Simulation summary

Ti2WRh in P4/mmm
functional: PBEsol
mean density of states in a window of roughly ±0.2 eV centred on EF: 0.652 states/eV per atom
mean magnitude of the group velocity on the Fermi surface: 3.778 10⁵ m/s
shear modulus (VRH average): 80.46 GPa
polycrystalline Young's modulus (Hill): 214.1 GPa
C11: 296.2 GPa
C12: 193.2 GPa

Zr2ZnC in P63/mmc
functional: MS2
mean density of states in a window of roughly ±0.2 eV centred on EF: 0.747 states/eV per atom

LaSc2AlN4 in #47, on the lattice of YSc2AlN4
functional: r2SCAN
mean density of states in a window of roughly ±0.2 eV centred on EF: 0.105 states/eV per atom

Ca2YZn3 in #123
functional: optB88-vdW
mean density of states in a window of roughly ±0.2 eV centred on EF: 0.738 states/eV per atom